Q: What does r²SCAN + spin-orbit coupling give for holes in BaRu2Ge2 [Fddd] (remark: The undoped crystal's own electrons and holes change the coefficient by 10 μV/K or more up to 10²¹ per cm³ at 300 K, up to 10²¹ at 600 K and up to 10²¹ at 900 K, and the second set's often at heavier doping and lower temperature too. Those values hang on the overlap, and on giving electrons and holes the same relaxation time. HSE06 gives these bands no gap)?
A: The Seebeck coefficient (1e+18 cm⁻³ doping, 900 K) is 17 μV/K, the Seebeck coefficient (1e+19 cm⁻³ doping, 900 K) is 18 μV/K, the Seebeck coefficient (1e+20 cm⁻³ doping, 900 K) is 20 μV/K and the Seebeck coefficient (1e+21 cm⁻³ doping, 900 K) is 35 μV/K.

Task: estimate the HSE06 + spin-orbit coupling result for positive charge carriers (holes) in sellaite (magnesium fluoride).
Answer: Seebeck coefficient (1e+18 cm⁻³ doping, 900 K) 812 μV/K, Seebeck coefficient (1e+19 cm⁻³ doping, 900 K) 614 μV/K, Seebeck coefficient (1e+20 cm⁻³ doping, 900 K) 417 μV/K and Seebeck coefficient (1e+21 cm⁻³ doping, 900 K) 234 μV/K

Q: What does HSE06 + spin-orbit coupling give for electrons in the conduction band of triclinic C4H7N8NaO3 [P-1]?
A: The Seebeck coefficient (1e+18 cm⁻³ doping, 900 K) is -761 μV/K, the Seebeck coefficient (1e+19 cm⁻³ doping, 900 K) is -563 μV/K, the Seebeck coefficient (1e+20 cm⁻³ doping, 900 K) is -364 μV/K and the Seebeck coefficient (1e+21 cm⁻³ doping, 900 K) is -166 μV/K.

Q: What does r²SCAN + spin-orbit coupling give for positive charge carriers (holes) in rhombohedral CdIn4Sb4Se [R3m] (remark: The undoped crystal's own electrons and holes change the coefficient by 10 μV/K or more up to 10¹⁸ per cm³ at 300 K, up to 10¹⁹ at 600 K and up to 10²⁰ at 900 K, and the second set's often at heavier doping and lower temperature too. Those values, of which some even have their sign reversed, hang on the gap, and on giving electrons and holes the same relaxation time. r2SCAN can close a real gap. HSE06 gives these bands a gap of 0.09 eV)?
A: The Seebeck coefficient (1e+18 cm⁻³ doping, 900 K) is -52 μV/K, the Seebeck coefficient (1e+19 cm⁻³ doping, 900 K) is 29 μV/K and the Seebeck coefficient (1e+20 cm⁻³ doping, 900 K) is 131 μV/K.

Task: estimate the r²SCAN + spin-orbit coupling result for positive charge carriers (holes) in rhombohedral arsenic triselenide [R-3m] (remark: The undoped crystal's own electrons and holes change the coefficient by 10 μV/K or more up to 10¹⁸ per cm³ at 600 K and up to 10¹⁹ at 900 K, and the second set's often at heavier doping and lower temperature too. Those values, of which some even have their sign reversed, hang on the gap, and on giving electrons and holes the same relaxation time. r2SCAN usually makes a gap too narrow. HSE06 gives these bands a gap of 0.74 eV).
Answer: Seebeck coefficient (1e+18 cm⁻³ doping, 900 K) -35 μV/K, Seebeck coefficient (1e+19 cm⁻³ doping, 900 K) 288 μV/K, Seebeck coefficient (1e+20 cm⁻³ doping, 900 K) 314 μV/K and Seebeck coefficient (1e+21 cm⁻³ doping, 900 K) 139 μV/K

Task: estimate the r²SCAN + spin-orbit coupling result for positive charge carriers (holes) in triclinic calcium pyrovanadate [P-1] (remark: The holes are so heavy that they may hop rather than move in bands, which the calculation assumes).
Answer: Seebeck coefficient (1e+18 cm⁻³ doping, 900 K) 835 μV/K, Seebeck coefficient (1e+19 cm⁻³ doping, 900 K) 636 μV/K, Seebeck coefficient (1e+20 cm⁻³ doping, 900 K) 438 μV/K and Seebeck coefficient (1e+21 cm⁻³ doping, 900 K) 243 μV/K

Q: What does r²SCAN + spin-orbit coupling give for holes in PaOBr3 [C2/m]?
A: The Seebeck coefficient (1e+18 cm⁻³ doping, 900 K) is 756 μV/K, the Seebeck coefficient (1e+19 cm⁻³ doping, 900 K) is 558 μV/K, the Seebeck coefficient (1e+20 cm⁻³ doping, 900 K) is 361 μV/K and the Seebeck coefficient (1e+21 cm⁻³ doping, 900 K) is 173 μV/K.

Task: estimate the r²SCAN + spin-orbit coupling result for positive charge carriers (holes) in tetragonal sodium tetrathiostannate [P-421c].
Answer: Seebeck coefficient (1e+18 cm⁻³ doping, 900 K) 769 μV/K, Seebeck coefficient (1e+19 cm⁻³ doping, 900 K) 570 μV/K, Seebeck coefficient (1e+20 cm⁻³ doping, 900 K) 373 μV/K and Seebeck coefficient (1e+21 cm⁻³ doping, 900 K) 186 μV/K